crystal; symmetry; theory; optical reflectivity R at 450 nm [%]; optical reflectivity R at 550 nm [%]; optical reflectivity R at 633 nm [%]; optical reflectivity R at 650 nm [%]
In4As3Se; I-42m; r2SCAN+rVV10; 35; 29; 22; 21
Lu3Tl5; Cmcm; DFT (r2SCAN); 60; 63; 66; 67
NbMnRuRh; F-43m; DFT (r2SCAN); 59; 59; 55; 55
Zn3Al5; P4/mmm; DFT (r2SCAN); 88; 87; 82; 81
YMg3Ir; P2_1/m; DFT (r2SCAN); 55; 58; 62; 63
Ti6GeSi2; P-62m; DFT (r2SCAN); 46; 44; 59; 61
Cu2ScSb2O4Se2; I4/mmm; r2SCAN+rVV10; 30; 31; 29; 28
tetragonal Heusler Rh2MnSb; -; DFT (r2SCAN); 46; 48; 49; 49
FeCuAl2; Fm-3m; DFT (r2SCAN); 47; 59; 62; 61
SrPt4Bi; F-43m; DFT (r2SCAN); 54; 50; 59; 60
AgGa; Pmmn; DFT (r2SCAN); 75; 74; 77; 78
NbGa2Al; I-4m2; DFT (r2SCAN); 55; 51; 53; 54
HfZrNi4Al2; P-6m2; DFT (r2SCAN); 48; 44; 41; 41
ScTi2AlC; P4/mmm; DFT (r2SCAN); 52; 50; 50; 50
KMo3S3; P6_3/m; r2SCAN+rVV10; 44; 36; 34; 34
Zr2PdSi2; C2/m; DFT (r2SCAN); 45; 50; 52; 52